AgGa<sub>2</sub>Si<sub>2</sub>As<sub>5</sub> (No. 5); r2SCAN meta-GGA; formation energy from the elements: -0.20 eV atom⁻¹